Simulation summary

According to RPBE on rescaled r2SCAN geometries, I bound to a monovacancy in molybdenum (space group Im-3m) (iodine with 14 Mo in its first coordination shell) (remark: not checked against measurements; the small cell strains the interstitial, raising its energy) has an interstitial I–vacancy binding energy without zero-point correction (positive = attractive) of 9.76 eV and an E_b(I–vacancy) for interstitial I (positive = bound, incl. r²SCAN ZPE) of 9.77 eV.
At the r2SCAN level, I bound to a monovacancy in platinum (space group Fm-3m) (iodine with 12 Pt in its first coordination shell) (remark: not checked against measurements; run without spin, though r2SCAN would give the crystal moments; the small cell strains the interstitial, raising its energy) shows an interstitial I–vacancy binding energy without zero-point correction (positive = attractive) of 5.47 eV and a vacancy trapping energy of interstitial iodine with zero-point correction (positive when trapping is favorable) of 5.49 eV.